Computed values

Formula; Case; Functional; Remark; Result
2H-MoSe2:V (P63/mmc, [V] = 5.0×10²⁰ cm⁻³, 3.12% of Mo sites); bulk layered crystal, periodic array of neutral dopants, at the undoped r2SCAN+rVV10 lattice, no spin-orbit coupling; TASK on r2SCAN+rVV10 geometries; "not checked against measurements; the mass is rough, as the band is strongly mixed"; Fermi velocity relative to that of the undoped band, corrected for supercell zone folding 0.95
an adlayer of NH2 on N-terminated ε-TaN(10-11); 1.12 nm² cell; r2SCAN+rVV10//rev-vdW-DF2; "not checked against measurements; the surface itself rearranges"; ΔEf per adsorbate at 11.6 nm^-2 vs. NH3(g) and H2(g), mean -0.89 eV